Calculated properties

| Compound | Space group | Method | Rigidity modulus [GPa] | Young's modulus E [GPa] |
|---|---|---|---|---|
| Zr2Zn3Al | R-3m | PBEsol | 72 | 180 |